Simulation summary

Mg2Y3 in P4/mmm | HSE (remark: doubtful: it includes the strain energy of another functional's geometry) | formation energy: -0.11 eV per atom
WRu5Si4 in P4/mmm | HSE | calculated energy band gap: 0.00 eV
AuSbO₂ in R-3m | r²SCAN | a: 3.612 angstrom | calculated density: 8.455 g/cc | d_min(Sb–first shell): 2.323 angstrom | distance from antimony to the furthest atom in its first coordination sphere: 2.323 angstrom
Nb₂MoGe₂ in P4/mbm | r2SCAN+D3(BJ)-ATM | formation energy: -0.36 eV per atom
germanium disulfide (GeS₂) in P4₂/nmc, [001] axis strained uniaxially by +1% | r2SCAN0 | calculated min. direct gap: 3.591 eV
CsHgN₃O₆ in R3 | HSE (remark: doubtful) | directional harmonic mean hole mass ⟨1/m_h*⟩⁻¹: 1.247 m₀
CaRhO₆Br in P312 | r²SCAN (remark: doubtful: two programs disagree under PBEsol) | electron effective mass: 1.76 m₀
Mn₂PdAl₃ in P4/mmm, antiferromagnetic order between adjacent (100) planes | MS-PBEl | near-Fermi-level density of states (DOS, window half-width ≈ 0.4 eV): 0.499 states/eV per atom | highest spin magnetic moment among all atomic sites: 2.197 μB